First-principles data

At the DFT-r2SCAN level, a boron-on-aluminum substitution neighboring a beryllium-on-aluminum substitution in wurtzite aluminum nitride in P6_3mc, hexagonal (charge -1) (remark: such values missed their lab check, which had only other elements) shows a ΔE_B(Al 2p) w.r.t. perfect bulk (initial-state approx., 1 atom, 2.5 Å from defect center) of -0.53 eV, a mean initial-state Al 2p binding energy shift of 3 atoms at 2.6 Å from the defect centre, relative to the pristine crystal of -0.49 eV, a ΔE_B(Al 2p) w.r.t. perfect bulk (initial-state approx., 1 atom, 3.3 Å from defect center) of -0.36 eV, a mean initial-state Al 2p binding energy shift of 2 atoms at 3.4 Å from the defect centre, relative to the pristine crystal of -0.56 eV and a ΔE_B(Al 2p) w.r.t. perfect bulk (initial-state approx., 1 atom, 4.0 Å from defect center) of -0.32 eV.
At the DFT-r2SCAN level, a tellurium-on-arsenic substitution neighboring an arsenic-site vacancy in B3 aluminum arsenide (charge 0) (remark: such values missed their lab check, which had only other elements; one k-point can split like atoms by about 0.3 eV) shows a ΔE_B(Al 2p) w.r.t. perfect bulk (initial-state approx., 1 atom, 1.8 Å from defect center) of 0.20 eV, a mean initial-state Al 2p binding energy shift of 2 atoms at 2.8 Å from the defect centre, relative to the pristine crystal of 0.10 eV, a mean initial-state Al 2p binding energy shift of 2 atoms at 3.4 Å from the defect centre, relative to the pristine crystal of 0.21 eV, a ΔE_B(Al 2p) w.r.t. perfect bulk (initial-state approx., 1 atom, 3.8 Å from defect center) of -0.10 eV, a ΔE_B(Al 2p) w.r.t. perfect bulk (initial-state approx., 1 atom, 4.4 Å from defect center) of 0.37 eV and a ΔE_B(Al 2p) w.r.t. perfect bulk (initial-state approx., 1 atom, 5.9 Å from defect center) of -0.18 eV.
At the DFT-r2SCAN level, Ge on Al's site next to La on Al's site in α-Al2O3 in R-3c (charge -1) (remark: such values missed their lab check, which had only other elements) shows a ΔE_B(Al 2p) w.r.t. perfect bulk (initial-state approx., 1 atom, 2.4 Å from defect center) of -0.47 eV, a ΔE_B(Al 2p) w.r.t. perfect bulk (initial-state approx., 1 atom, 4.1 Å from defect center) of -0.52 eV and a ΔE_B(Al 2p) w.r.t. perfect bulk (initial-state approx., 1 atom, 4.3 Å from defect center) of -0.52 eV.